Calculated properties

antiperovskite AuK3O by r²SCAN => E_form -0.84 eV/atom
SrBaAs2 (P-6m2) by OFR2 => E_form -1.18 eV/atom
AlZn2Ti3 (P4/mmm) by r2SCAN+SOC => E_form -0.30 eV/atom
Ga3BP4 (R3m) by PBEsol => E_form -0.24 eV/atom